First-principles data

crystal & system & method & remark & transition-state destabilization relative to the clean surface, both energies referenced to the gas (positive = less stable) [eV] \\
\hline
reaction Ru(hfac)2(CO)2* + O* → Ru(hfac)2(CO)* + CO2* on Ru(0001) precovered with 5.0 O per nm² & 1.59 nm² cell, hfac: hexafluoroacetylacetonate & r2SCAN+rVV10//rev-vdW-DF2 & the same calculation in rev-vdW-DF2 missed its lab check on clean surfaces' barriers; the barrier may be too high, as the path starts above the reactants' lowest state; a lower path, on which other bonds change too, may exist; the clean surface's cell may differ in width & 1.75 \\
dissociation of adsorbed HCOOH into adsorbed CHOH and O on (CH3)3CN-precovered Mo(110) (1.7 (CH3)3CN per nm²) & simulation cell of 1.75 nm² in the surface plane & rev-vdW-DF2 & this method missed its lab check on clean surfaces' barriers; the clean surface's cell may differ in width & -0.01 \\
the reaction HCOOH* → COOH* + H* on Ir(211) precovered with 1.6 acac per nm² & 1.82 nm² cell, acac: acetylacetonate & optB88-vdW//rev-vdW-DF2 & the same calculation in rev-vdW-DF2 missed its lab check on clean surfaces' barriers; the layer has a lower arrangement that the search missed; counts from the reactant's rearranged layer; the top may be too high, as its layer is in a higher form than the reactant's; the search may have missed a lower arrangement of the layer; the clean surface's cell may differ in width; the clean surface's value is doubtful & 0.25 \\
reaction Co(iPr-dad)2* → Co(CH3CH(CH3)NCHCNCH(CH3)CH3)(iPr-dad)* + H* on Co/Si-terminated CoSi(100) precovered with 20.5 Co per nm² & 1.56 nm² cell, iPr-dad: 1,4-diisopropyl-1,4-diazabutadiene & rev-vdW-DF2 & this method missed its lab check on clean surfaces' barriers; the surface itself rearranges; DFT didn't follow the whole path; it binds differently on the clean surface & -2.63 \\